DFT results

Task: estimate the r2SCAN result for triclinic Cu8Ti15WO40 in P1.
Answer: ΔHf -2.58 eV per atom

Q: What does r2SCAN+rVV10 give for rhombohedral RbCeTe2 in R-3m?
A: The ΔHf is -1.67 eV per atom.

Q: What does OFR2 give for monoclinic Zr4N5 in C2/m?
A: The ΔHf is -1.82 eV per atom.

Q: What does r2SCAN give for monoclinic Mn2RhTe6 in P2_1/c?
A: The ΔHf is -0.37 eV per atom.

Task: estimate the r2SCAN result for orthorhombic Hf2Ga2Al in Fdd2.
Answer: ΔHf -0.57 eV per atom

Task: estimate the r2SCAN result for Lu15BiV16O64 in I-4m2.
Answer: ΔHf -3.18 eV per atom

Q: What does r2SCAN give for tetragonal ThIrP in I4_1md?
A: The ΔHf is -1.40 eV per atom.

Q: What does r2SCAN give for 6H-Ba3CeRu2O9?
A: The ΔHf is -2.52 eV per atom.

Task: estimate the HSE06 result for Ba8Sr7Bi8CdIn8O48 in P1.
Answer: ΔHf -1.86 eV per atom

Task: estimate the r2SCAN result for orthorhombic MoPt2Si3 in Pmc2_1.
Answer: ΔHf -0.65 eV per atom

Q: What does HSEsol give for monoclinic In15SbTe8Se16 in Cm?
A: The ΔHf is -0.51 eV per atom.

Task: estimate the r2SCAN result for perovskite InCrO3.
Answer: ΔHf -2.10 eV per atom